Calculated properties

DFT (PBEsol) predicts that wurtzite GaN with 12.5% Ca and 12.5% Ge on the cation sublattice (fully relaxed Ga36Ca6Ge6N48 supercell, one special quasi-random structure) (remark: not checked against measurements) has a longitudinal sound speed along c at open circuit of 7.32 km/s.

r2SCAN+rVV10 gives cation-deficient wurtzite ZnO with 2.08% of cation sites vacant to compensate Sn on 2.08% of cation sites (fully relaxed Zn46SnO48 supercell, one special quasi-random structure) (remark: not checked against measurements) a longitudinal sound speed along c at open circuit of 6.13 km/s.

DFT-LDA predicts that wurtzite AlN with 25% Ca and 25% Sn on the cation sublattice (fully relaxed Al24Ca12Sn12N48 supercell, one special quasi-random structure) (remark: the gap is narrow, which makes responses unsure) has a longitudinal sound speed along c at open circuit of 7.41 km/s.

DFT-LDA predicts that wurtzite ZnO with 16.7% Li and 16.7% Ga on the cation sublattice (fully relaxed Zn32Li8Ga8O48 supercell, one special quasi-random structure) (remark: not checked against measurements) has a longitudinal sound speed along c at open circuit of 6.21 km/s.